First-principles data

Formula, Case, Theory, Remark, NN distance around Rh [angstrom]
an extra Rh atom in amorphous SiO2 with one OH group to six Si, "charge +2, mean over cells' lowest sites", DFT-r2SCAN, this method missed its lab check; the glass is a bond-switching model, 2.16